Within transition-state theory on HSE06-D3(BJ)//r²SCAN+rVV10, tetrakis(ethylmethylamido)hafnium adsorbed on amorphous InGaZnO4 with 6.9 OH per nm² (2.33 nm² cell, gas at 10 Pa) (remark: not checked against measurements; includes a rearrangement of the surface; one patch of a glass that a learned potential made; the adsorbed molecule has a nearly broken bond; the slab has a lower form) is found to have a log10 of the equilibrium fractional coverage by the intact molecule, ignoring reactions (250 °C) of 0.0.

Tricarbonyl(trimethylenemethane)ruthenium adsorbed on a full inhibitor layer of aniline (bound by aniline → C6H6N* + ½ H2; 4.0 per nm²), less one molecule per cell, on (0001) face of ruthenium with atomic oxygen adsorbed in one of every four hcp hollows (2×2 periodicity) (1.76 nm² cell, gas at 10 Pa) was studied in transition-state theory on optB88-vdW//r²SCAN+rVV10 (remark: not checked against measurements; with estimated vibrations), where its log10 of the equilibrium fractional coverage by the intact molecule, ignoring reactions (250 °C) equals -3.5.

H2O adsorbed on a full inhibitor layer of trimethoxy(propyl)silane (bound by Si(nPr)(OMe)3 → SiC5H13O2* + CH3O*; 1.7 per nm²) on clean TiN(100) (1.78 nm² cell, gas at 10 Pa) was studied in transition-state theory on optB88-vdW//r²SCAN+rVV10 (remark: r2SCAN+rVV10 missed its lab check on layers' densities and losses), where its log10 of the equilibrium fractional coverage by the intact molecule, ignoring reactions (250 °C) equals -7.5.

Within transition-state theory on optB88-vdW//r²SCAN+rVV10, MoO2Cl2 adsorbed on a full inhibitor layer of CF3C2H4SH (bound by CF3C2H4SH → C3H4SF3* + ½ H2; 5.9 per nm²) on bare Mo(110) (1.54 nm² cell, gas at 10 Pa) (remark: not checked against measurements; it binds more strongly between the inhibitors; its electronic state is in doubt; with estimated vibrations) is found to have a log10 of the equilibrium fractional coverage by the intact molecule, ignoring reactions (400 °C) of -10.4.